Computed values

Q: What does rev-vdW-DF2 give for a 3-atom Mo nucleus on low-cristobalite SiO2(101) covered with 4.9 NH2 per nm² (unreacted with the surface) (remark: the same calculation in r2SCAN+rVV10 missed its lab check; may include a change of the surface itself; rests on an intact structure that is metastable against reacting with the surface; the surface is metastable, as it has a lower form)?
A: The energy of the heaped or upright form less the flat-lying form is -0.35 eV.

Task: estimate the ωB97M-V/C-PCM//B3LYP-D4 result for the aqueous cleavage of the Si-N bond of Si(OSi(OH)3)(OH)2-NHSiH3 (a cluster model of nitride with silica on it) by water (helped by H3PO4) (3 additional explicit waters, etchant concentration 1 mol/L, associative mechanism, alternative to the lowest-energy path located) (remark: this method missed its lab check; ωB97M-V's Si-N barriers are far below those from measured etch rates).
Answer: ΔG‡ at 25 °C (maximum rise in G from the reactants or any prior minimum) 39.0 kJ mol⁻¹

Task: estimate the HSE06 ΔSCF on r²SCAN geometries result for an O atom (neighbours Ga at 1.89 Å (which has 4 O), In at 2.14 Å (5 O), In at 2.24 Å (5 O), In at 2.32 Å (5 O); 2.71 Å from the defect) at interstitial H (charge -1; as H on metal; nearest metals Ga at 1.7 Å, Zn at 2.0 Å, Zn at 2.4 Å, Zn at 2.8 Å and Zn at 3.2 Å) in amorphous mixed oxide of indium, gallium and zinc in the atomic proportions 2:1:3 (remark: not checked against measurements; a learned potential made the glass; usually not the lowest form at this charge; without the cell's charged background, about 0.2 eV higher per unit of positive charge).
Answer: oxygen 1s core-level binding energy minus its mean value in the film without defects -0.21 eV

Q: What does r²SCAN + harmonic transition-state theory give for normal In-O bond near the interface of a-Al2O3 on a-In3GaZn2O8 (3.3 Å into the amorphous In3GaZn2O8 from interface 2, total charge 0, reaction: among the atoms of In-O + HF, a step that breaks Zn-O and O-H and forms Zn-O, Zn-O and O-H) (remark: one path at one site in one model; a more direct path may be much lower; only H's modes are counted; no tunnelling; not checked against measurements)?
A: The forward kinetic isotope effect, kH/kD, at 125 °C is 2.0, the forward kinetic isotope effect, kH/kD, at 400 °C is 1.7, the kr,H/kr,D at 125 °C is 2.0 and the kr,H/kr,D at 400 °C is 1.6.

Q: What does r²SCAN+rVV10 give for one H2 molecule in Si36F8O68 model of FSG (SiOF) containing 7 atom % F (guest at the saddle point in one glass model's migration bottleneck, inside a ring with 8 Si and 8 O members, centred 2.4 Å from the nearest atom before gas insertion, tightest contact H to O 2.51 Å) (remark: the glass is a bond-switching model)?
A: The net molecular charge (Bader) is 0.01 e, the bond length r of the molecule is 0.741 Å, the greatest distance moved by any atom of the glass is 0.21 Å and the energy cost of deforming the glass is 0.05 eV.

Task: estimate the r2SCAN meta-GGA result for a Zn atom (bonded to 4 O; 3.59 Å from the defect) at an O vacancy holding one H (charge -1; as H on metal; the missing O was bonded to 4 Zn; nearest metals Zn at 1.8 Å, Zn at 1.9 Å, Zn at 2.2 Å, Zn at 2.8 Å and Zn at 3.4 Å) in amorphous In-Zn-O with In:Zn = 1:5 (remark: such values missed their lab check; a learned potential made the glass; it may ionize in a larger cell; metals trap two of the electrons, and in HSE06 such forms are almost never as stable as charge +1).
Answer: electric quadrupole interaction constant C_Q(⁶⁷Zn) -15.6 MHz and quadrupolar asymmetry parameter ηQ 0.82

Q: What does r²SCAN+rVV10 give for a surface Al atom (bonded to 6 Ni and 3 Al, and to C of the adsorbate; 0.1 Å below the adsorbate-free surface's top heavy atom) beside reacted hexafluorobutadiene (split into 2 × F (on Al) and C4F4 (on Al and Ni)) on clean NiAl(110) slab (surface coverage 1.08 nm⁻²) (remark: other products may be lower)?
A: The shortest Al-Ni bond distance is 2.43 Å, the Al-Ni bond length (max) is 2.54 Å, the lower end of the Al–Al bond-length range is 2.79 Å, the length of the longest aluminum–aluminum bond is 2.89 Å and the Al–C(ads) bond length is 2.25 Å.

Task: estimate the harmonic transition-state theory on optB88-vdW//rev-vdW-DF2 result for the reaction Co(EtCp)* → Co(cyclo[C(CHCH3)CHCHCHCH])* + H* on Si-terminated CoSi2(111) (remark: the same calculation in rev-vdW-DF2 missed its lab check on barriers).
Answer: log10 of the forward rate constant in s⁻¹ at 200 °C 3.3, log10 of the forward rate constant in s⁻¹ at 300 °C 5.0, log10 of the forward rate constant in s⁻¹ at 400 °C 6.3 and common logarithm of the rate constant of the back reaction in s⁻¹ per site, at 300 °C and unit coverages 6.3

Q: What does scalar-relativistic PBE0 give for the isolated neutral V–W diatomic system (lowest state found, head-on (180° c.m. scattering), c.m. energies) (remark: not checked against measurements)?
A: The minimum approach distance at an energy of 300 eV is 0.835 Å, the minimum approach distance at an energy of 1000 eV is 0.625 Å and the minimum approach distance at an energy of 3000 eV is 0.4497 Å.

Q: What does r2SCAN meta-GGA give for an O vacancy close to the interface of a HfO2/SiO2 gate stack on Si0.5Ge0.5(001) biaxially strained to match Si (2.2 Å into the amorphous SiO2 from interface 1, the upper (001) face of Si0.5Ge0.5 against SiO2, at a site bonded to 2 Si, Fermi level at the VBM of Si0.5Ge0.5, against O2 molecules) (remark: one site in one model; not checked against measurements)?
A: The formation energy (q = 0) is 5.56 eV.

Q: What does r²SCAN+rVV10 give for the clean Cu(110) surface after uptake of 8.4 S atoms/nm² (0.72 nm² surface cell) (remark: a rebuilt layer, which a real surface needn't reach)?
A: The avg. Bader partial charge prior to modification, surface Cu binding 1 added S is 0.00 e, the mean Bader charge of surface Cu bonded to 1 added S, after modification is 0.14 e, the initial mean bond distance to back-bonded Cu neighbours, intact bonds, for surface Cu that takes up 1 added S is 2.506 Å and the mean Cu–Cu back-bond length after modification, intact back bonds of surface Cu bonded to 1 added S is 2.539 Å.

Task: estimate the transition-state theory on optB88-vdW//r²SCAN+rVV10 result for the reaction PhSH → SPh* + H* (by S-H scission; PhSH = benzenethiol) on amorphous Al2O3 film surface with an areal OH density of 7.2/nm² (supercell area 1.11 nm², p_gas = 10 Pa) (remark: r2SCAN+rVV10 missed its lab check on sticking probabilities; one patch of a glass that a learned potential made; the product can fall back, so it assumes a further step that takes 1 s; the slab has a lower form; with estimated vibrations).
Answer: base-10 logarithm of the per-site net rate in s⁻¹ at 150 °C, assuming no competing reactions -4.2, base-10 logarithm of the per-site net rate in s⁻¹ at 250 °C, assuming no competing reactions -6.2, base-10 logarithm of the per-site net rate in s⁻¹ at 350 °C, assuming no competing reactions -7.7 and base-10 logarithm of the per-site net rate in s⁻¹ at 450 °C, assuming no competing reactions -8.7

Q: What does scalar-relativistic Hartree-Fock give for an isolated pair of neutral Li and Mg atoms (lowest electronic state found, head-on collision, by centre-of-mass energy) (remark: not checked against measurements)?
A: The minimum approach distance at an energy of 1000 eV is 0.1891 Å and the minimum approach distance at an energy of 3000 eV is 0.0980 Å.

Q: What does optB88-vdW//rev-vdW-DF2 give for the transfer of an hfac ligand from adsorbed IrO(hfac) to the Ir(211) surface to leave adsorbed IrO (hfac: hexafluoroacetylacetonate) (remark: the same calculation in rev-vdW-DF2 missed its lab check; the saddle is mainly another motion than the bond's breaking)?
A: The forward barrier Ea,fwd, referenced to the adsorbed reactant is 0.52 eV.

Task: estimate the CCSD(T)//PBE0-D3(BJ) result for the gas-phase reaction Hf(NMe2)4(AsH3) → Hf(NMe2)4 + AsH3 (remark: not checked against measurements; a ligand is only loosely held).
Answer: ΔH_diss(298 K) of the bond 15.1 kJ mol⁻¹

Q: What does rev-vdW-DF2 give for TaCp adsorbed on Al-terminated Al3Ta(110)?
A: The shortest Ta–Al bond length between adsorbate and surface is 2.63 Å, the longest tantalum-carbon bond length in the adsorbate is 2.43 Å and the longest intra-adsorbate C-C bond length is 1.44 Å.

Task: estimate the HSE06 on r²SCAN geometries result for an O atom (bonded to 2 In, 1 Ga and 1 Zn; 2.91 Å from the defect) at an O vacancy holding one H (charge -1; as H on metal; the missing O was bonded to 2 In and 2 Zn; nearest metals Zn at 2.0 Å, In at 2.3 Å, In at 2.4 Å, Ga at 2.5 Å and Zn at 2.6 Å) in amorphous mixed oxide of indium, gallium and zinc in the atomic proportions 3:1:1 (remark: such values missed their lab check; a learned potential made the glass; it may ionize in a larger cell; metals trap two of the electrons, and in HSE06 such forms are almost never as stable as charge +1).
Answer: C_Q (e²qQ/h) of ¹⁷O -2.76 MHz

Task: estimate the LAK on r²SCAN geometries result for an In atom (bonded to 6 O; 2.69 Å from the defect) at interstitial H (charge -1; as a hydroxyl; nearest metals Zn at 2.3 Å, In at 2.6 Å, In at 2.7 Å, In at 3.0 Å and In at 3.0 Å) in amorphous In-Ga-Zn oxide (In:Ga:Zn = 2:1:1) (remark: such values missed their lab check, which had only other elements; a learned potential made the glass; it may ionize in a larger cell; metals trap two of the electrons, and in HSE06 such forms are almost never as stable as charge +1; the sign means little, as η is near 1).
Answer: ¹¹⁵In NMR quadrupolar coupling parameter C_Q -122 MHz

Task: estimate the LC-ωPBE-D3(BJ)/SMD//B3LYP-D4 result for Si-O scission by HF with H3PO4 (aqueous, SiO2 modeled as the cluster Si(OSiH3)3-OH) (associative mechanism, 3 additional explicit waters, preformed etchant complex at 1 mol/L) (remark: this method missed its lab check).
Answer: ΔG‡ at 25 °C (maximum rise in G from the reactants or any prior minimum) 55.6 kJ mol⁻¹ and log₁₀(k_TST/s⁻¹) per bond (25 °C, [preassociated etchant] = 1 M) 3.0

Q: What does PBE0-D3(BJ)//ωB97X-D3(BJ) give for the gas-phase dissociative ionization e⁻ + SiF3(SMe) → SiF2(SMe)⁺ + F + 2 e⁻ (remark: not checked against measurements)?
A: The thermochemical onset at 0 K is 14.20 eV.

Q: What does r²SCAN + a Boltzmann size-effect model give for Cu3Al (Pmmn) ((010) top surface, current along [100], single crystal with fully diffuse surfaces, with the a axis shorter than b) (remark: not checked against measurements; its bulk resistivity comes from a calculation that missed its lab check)?
A: The resistivity at 295 K for a film thickness of 5 nm is 11.8 μΩ·cm, the resistivity at 295 K for a film thickness of 10 nm is 7.72 μΩ·cm and the resistivity at 295 K for a film thickness of 20 nm is 5.54 μΩ·cm.

Task: estimate the rev-vdW-DF2//r²SCAN+rVV10 result for NH3 on clean amorphous HfO2 (molecular adsorption, coverage 0.84 nm⁻²) (remark: not checked against measurements; one small patch, and a learned potential made the glass).
Answer: adsorption energy (negative if bound) -1.72 eV

Task: estimate the HSE06 on r²SCAN+rVV10 geometries result for polar orthorhombic (Pca21) ZrO2 with Y on 6.25% of the cation sites and compensating vacancies on 1.56% of the O sites (clamped to the polar phase's (111) plane at +1% biaxial strain, in its own lowest orientation, one quasi-random Zr30Y2O63 cell) (remark: not checked against measurements).
Answer: theoretical electronic band gap (counting any defect levels) 4.87 eV

Task: estimate the harmonic transition-state theory on rev-vdW-DF2 result for *MoF3 → *MoF2 + *F over Mo(321) (remark: this method missed its lab check on barriers).
Answer: log10 of the forward rate constant in s⁻¹ at 200 °C 12.1, log10 of the forward rate constant in s⁻¹ at 300 °C 12.3, log10 of the forward rate constant in s⁻¹ at 400 °C 12.5 and common logarithm of the rate constant of the back reaction in s⁻¹ per site, at 300 °C and unit coverages 6.0

Q: What does transition-state theory on PBEsol give for a single Ru adatom at a B step (with a triangular microfacet), with In in every third site of its edge, of Ru(0001) (remark: the same calculation in r2SCAN+rVV10 missed its lab check on barriers; the adatom is metastable, as it's lower once it enters or rearranges the surface; functionals disagree on its spin; the added element's arrangement is assumed)?
A: The Γ_hop per path on the terrace at 25 °C is 0.0049 s⁻¹, the Γ_hop per path on the terrace at 100 °C is 4.7 s⁻¹, the Γ_hop per path on the terrace at 250 °C is 12000 s⁻¹ and the Γ_hop per path on the terrace at 400 °C is 910000 s⁻¹.

Q: What does r2SCAN meta-GGA give for the boron-arsenic pair (BC–AsC) in cubic diamond (carbon) (charge state 0) (remark: such values missed their lab check)?
A: The average change in carbon 1s binding energy from its perfect-crystal value for 3 atoms 1.9 Å from the defect center (initial-state approximation) is -1.17 eV, the average change in carbon 1s binding energy from its perfect-crystal value for 3 atoms 2.2 Å from the defect center (initial-state approximation) is -0.19 eV, the average change in carbon 1s binding energy from its perfect-crystal value for 5 atoms 2.6 Å from the defect center (initial-state approximation) is -0.06 eV, the average change in carbon 1s binding energy from its perfect-crystal value for 3 atoms 3.1 Å from the defect center (initial-state approximation) is -0.27 eV and the average change in carbon 1s binding energy from its perfect-crystal value for 3 atoms 3.4 Å from the defect center (initial-state approximation) is 0.29 eV.

Task: estimate the HSE06 hybrid DFT result for interstitial H near the interface of Si3N4 on the polar faces of GaN (1.8 Å into the amorphous Si3N4 from interface 2, the N face, (000-1), of GaN against Si3N4, bonded to 1 N at charge +1, bonded to 1 Si at charge -1) (remark: one site in one model; one charge is only metastable; its depth differs with its charge; this method missed its lab check; includes rebonding).
Answer: ΔQ = (Σ mi ΔR_i²)^½ between charge states +1 and -1 11.8 amu^½ Å

Task: estimate the r²SCAN + Landauer transport result for nickel incorporated on the aluminum sublattice at the Σ5 (310) symmetric tilt grain boundary about [001] in CsCl-type RuAl (areal solute density 3.55 atoms/nm²) (remark: this method missed its lab check on pure metals' clean boundaries; what a magnetic solute adds depends strongly on the functional; the functionals differ on the solute's moment; may not be converged).
Answer: increase in resistance-area product over the clean boundary 0.15 fΩ m², resistance-area product 2.54 fΩ m², electron reflection coefficient R (mean) 76.8 % and ballistic Landauer conductance per unit area 0.3023 ×10¹⁵ S/m²

Q: What does DLPNO-CCSD(T)/CBS//B3LYP-D4 plus ωB97M-V/SMD solvation give for the aqueous cleavage of the B-F bond of [B(OH)F2-F]⁻ by OH⁻ (3 further explicit waters, etchant at 1 mol/L, an alternative to the lowest path found, direct path with no adduct) (remark: this method missed its lab check; continuum solvation is poor at so high a charge)?
A: The ΔG‡ at 25 °C (maximum rise in G from the reactants or any prior minimum) is 138.4 kJ mol⁻¹.

Q: What does r²SCAN+rVV10//rev-vdW-DF2 give for CH2N(ads) → HCN(ads) + H(ads) on TiSi(210) (Si termination, b < c < a setting) (remark: not checked against measurements)?
A: The ΔEr (each adsorbed species calculated separately) is 0.51 eV.

Task: estimate the r2SCAN meta-GGA result for Zn at the coincidence interface of Cu(111) with N-terminated WC-type TaN(0001) (one solute atom per 0.66 nm², matched at 4:3 surface cells, rotated by 30°, TaN strained by -0.6% and -0.6%) (remark: this method missed its lab check; an idealized interface, with no sites tried inside the TaN; the fracture surfaces are metastable).
Answer: Rice-Wang strengthening energy per solute atom (positive = strengthening, negative = embrittling), solute remaining on the Cu surface -0.20 eV and Δ(2γ_int), solute on the Cu fracture surface -0.05 J m-2

Q: What does transition-state theory with Eckart tunneling on ωB97M-V//ωB97X-D3(BJ) give for the gas-phase reaction SiCl3(CH2CH2CH3) + Si(OOH)(OSiH3)3 → Si(OSiH3)3(OOSiCl2(CH2CH2CH3)) + HCl (second reactant: a molecular model of a hydroperoxide; surface modeled: silica) (remark: not checked against measurements)?
A: The log10 P_rxn (per collision, T = 100 °C, high-pressure limit) is -19.6, the log10 P_rxn (per collision, T = 200 °C, high-pressure limit) is -17.2, the log10 P_rxn (per collision, T = 300 °C, high-pressure limit) is -15.6 and the log10 P_rxn (per collision, T = 400 °C, high-pressure limit) is -14.5.